When KCuH₃ (P6₃/mmc) is calculated with PBEsol, the bulk modulus is 30 GPa. When AuSi (P6₃/mmc) is calculated with r²SCAN, the bulk modulus is 118 GPa. When MgAgAlSe₃ (Cm) is calculated with PET-OMat-S+D3(BJ) (machine-learned potential), the bulk modulus is 55 GPa. When LaHg₂Al (Fm3̄m) is calculated with PET-MAD-S 1.6 (machine-learned potential), the bulk modulus is 70 GPa. We ran MACE-MPA-0 (machine-learned potential) on Hf₅ZrO₃ (R3) and found that its bulk modulus is 160 GPa. When ScTaCoSi₂ (C2/m) is calculated with PET-OMat-S (machine-learned potential), the bulk modulus is 163 GPa. We ran SevenNet-0 (machine-learned potential) on BaCaScNbO6 (R3) and found that its bulk modulus is 132 GPa. We ran PET-MAD-S 1.6 (machine-learned potential) on Ta₅Ag₃ (Cmm2) and found that its bulk modulus is 143 GPa. We ran LDA on Ti₂Au₂AlTl (P4̄m2) and found that its bulk modulus is 133 GPa. When WCo₃ (Pm3̄n) is calculated with PBEsol, the bulk modulus is 280 GPa. We ran PBEsol on Fe₇Co (Pmmm) and found that its bulk modulus is 212 GPa. When Cr₄Mg₂CAs (P3̄m1) is calculated with r²SCAN (remark: doubtful), the bulk modulus is 79 GPa.